* TiB₂ (titanium diboride) (#191), dissolved Ag, rich limits set by the pure elements or spontaneous vacancies, ignoring other compounds: r²SCAN (remark: this method missed its lab check; may not be converged with the cell's size; this route is in doubt) equilibrium activation energy for diffusion by the Ti vacancy mechanism, relative to its most stable site (Ti-rich limit) 11.44 eV, equilibrium activation energy for diffusion by the Ti vacancy mechanism, relative to its most stable site (B-rich limit) 6.90 eV
* Ti₂N (dititanium nitride) (#136), dissolved Cu, rich limits set by the pure elements or spontaneous vacancies, ignoring other compounds: r²SCAN (remark: this method missed its lab check) equilibrium activation energy for diffusion by the Ti vacancy mechanism, relative to its most stable site (Ti-rich limit) 6.26 eV, equilibrium activation energy for diffusion by the Ti vacancy mechanism, relative to its most stable site (N-rich limit) 3.59 eV
* TiC (titanium monocarbide) (#225), dissolved Ru, rich limits set by the pure elements or spontaneous vacancies, ignoring other compounds: r²SCAN (remark: this method missed its lab check; this route is in doubt) equilibrium activation energy for diffusion by the Ti vacancy mechanism, relative to its most stable site (Ti-rich limit) 9.62 eV, equilibrium activation energy for diffusion by the Ti vacancy mechanism, relative to its most stable site (C-rich limit) 8.82 eV
* Ti₅Si₃ (pentatitanium trisilicide) (#193), dissolved Au, rich limits set by the pure elements or spontaneous vacancies, ignoring other compounds: optB86b-vdW on r2SCAN geometries (remark: the same calculation in r2SCAN missed its lab check) equilibrium activation energy for diffusion by the Ti vacancy mechanism, relative to its most stable site (Ti-rich limit) 6.98 eV, equilibrium activation energy for diffusion by the Ti vacancy mechanism, relative to its most stable site (Si-rich limit) 3.98 eV
* TiSi₂ (titanium disilicide) (#70), dissolved Co, rich limits set by the pure elements or spontaneous vacancies, ignoring other compounds: PBEsol on r2SCAN geometries (remark: the same calculation in r2SCAN missed its lab check; this route is in doubt) equilibrium activation energy for diffusion by the Ti vacancy mechanism, relative to its most stable site (Ti-rich limit) 9.02 eV, equilibrium activation energy for diffusion by the Si vacancy mechanism, relative to its most stable site (Ti-rich limit) 2.17 eV, equilibrium activation energy for diffusion by the Ti vacancy mechanism, relative to its most stable site (Si-rich limit) 5.93 eV, equilibrium activation energy for diffusion by the Si vacancy mechanism, relative to its most stable site (Si-rich limit) 5.11 eV
* TiN (titanium mononitride) (#225), dissolved Mo, rich limits set by the pure elements or spontaneous vacancies, ignoring other compounds: PBEsol on r2SCAN geometries (remark: the same calculation in r2SCAN missed its lab check) equilibrium activation energy for diffusion by the Ti vacancy mechanism, relative to its most stable site (Ti-rich limit) 6.83 eV, equilibrium activation energy for diffusion by the Ti vacancy mechanism, relative to its most stable site (N-rich limit) 4.30 eV